First-principles data

We ran r²SCAN on the (1 1 1) face of Zr4Si7 [P-4m2] and found that its work function φ is 4.08 eV. When In3Ag2AsS4 [Cmc2_1] is calculated with r²SCAN, the formation energy is -0.53 eV atom⁻¹. We ran perturbation theory (r²SCAN) on beta-boron oxide (temperature: 300, bands: hse06, carriers: electrons, doping: 19) and found that its ε_inf specified in the AMSET settings is 2.9. We ran r²SCAN on Fe7Ti6 [I4/mmm] (remark: the magnetic order is undecided) and found that its magnetic energy difference ΔE = E_other − E_FM (lowest-energy other order) is 0.0 meV per magnetic atom.